Calculations on zircon-type HfO₄Si with r2SCAN yield a calculated band gap of 6.00 eV. Experiment gives HfO4Si (amorphous) a band gap of 6.0 eV.
Calculations on O₅Sb₂ [Pnma, no. 62] with HSE06 yield a calculated band gap of 2.34 eV. In the lab, O5Sb2 (phase not stated) shows a band gap of 3.0 eV (anodic passive film on the metal).
With HSE06, we obtain for Re2Se3S [P-1] a calculated band gap of 1.87 eV.
With HSE06, we obtain for Ga₄Sb₂SnTe [I4̄2m, no. 121] a calculated band gap of 0.79 eV.